{"formula": "dehydrated amorphous SiO2 with 1.4 free OH groups per nm² and strained, exposed Si atoms", "case": "reaction AsH3 → AsH2* + H* (opening one of the surface's Si-O bonds), lateral cell area 1.45 nm², under 10 Pa of gas", "xc": "transition-state theory on HSE06-D3(BJ)//r2SCAN+rVV10", "remark": "r2SCAN+rVV10 missed its lab check on sticking probabilities; one patch of a glass that a learned potential made; the product can fall back, so it assumes a further step that takes 1 s; the slab has a lower form; with estimated vibrations", "log10 of the net turnover frequency in s⁻¹ at 150 °C, neglecting competing reactions": -10.0, "log10 of the net turnover frequency in s⁻¹ at 250 °C, neglecting competing reactions": -8.0, "log10 of the net turnover frequency in s⁻¹ at 350 °C, neglecting competing reactions": -6.9, "log10 of the net turnover frequency in s⁻¹ at 450 °C, neglecting competing reactions": -7.2}